layered hexagonal phase of AlN containing zinc at 8.33% and hafnium at 8.33% of the cation sites, constrained to stay flat, +3% biaxial strain relative to the wurtzite phase's (0001) plane, one Al₄₀Zn₄Hf₄N₄₈ SQS cell; LDA (remark: not checked against measurements); a-axis lattice parameter 3.238 Å; c-axis lattice parameter 4.324 Å
sphalerite-type GaN with Li and Si occupying 12.5% and 25% of the cation sublattice, respectively, zero external stress, random alloy modelled by one Ga₃₀Si₁₂Li₆N₄₈ SQS; r²SCAN+rVV10 (remark: not checked against measurements); a-axis lattice parameter 4.401 Å
sphalerite-type GaN with Sr and Sn occupying 12.5% and 12.5% of the cation sublattice, respectively, zero external stress, random alloy modelled by one Ga₃₆Sr₆Sn₆N₄₈ SQS; PBEsol (remark: not checked against measurements); a-axis lattice parameter 4.676 Å
cubic rocksalt (B1) Al₀.₇₅Sc₀.₂₅N with zinc and hafnium substituting 8.33% and 8.33% of the cations, respectively, zero external stress, random alloy modelled by one Al₂₈Sc₁₂Hf₄Zn₄N₄₈ SQS; r²SCAN+rVV10 (remark: not checked against measurements); a-axis lattice parameter 4.244 Å
rocksalt SrO with 1 Sr replaced by Be in a supercell of 16 formula units, unstressed R3m structure, pseudo-cubic axes ordered a ≤ b ≤ c; LDA (remark: not checked against measurements); cell length a 5.042 Å; lattice constant b 5.042 Å; c-axis lattice constant 5.042 Å; V/f.u. 32.04 Å^3; largest departure of a unit-cell angle from 90° 0.8 degrees
zinc blende AlN with Sr on 16.7% of the cation sites and Hf on 16.7% of the cation sites, stress-free, one quasi-random Al32Sr8Hf8N48 cell; LDA (remark: not checked against measurements); a-axis lattice parameter 4.604 Å
layered hexagonal phase of AlN containing lithium at 2.08% and silicon at 4.17% of the cation sites, constrained to stay flat, zero external stress, random alloy modelled by one Al₄₅Si₂LiN₄₈ SQS; LDA (remark: not checked against measurements); a-axis lattice parameter 3.271 Å; c-axis lattice parameter 4.100 Å
KTaO₃ (perovskite, 8 f.u. cell, 1 Nb in place of Ta), unstressed R3m structure, pseudo-cubic axes ordered a ≤ b ≤ c; r²SCAN+rVV10 (remark: not checked against measurements); cell length a 3.984 Å; lattice constant b 3.984 Å; c-axis lattice constant 3.984 Å; V/f.u. 63.21 Å^3; mean bridging-anion bond angle between neighbouring octahedra 178.6 degrees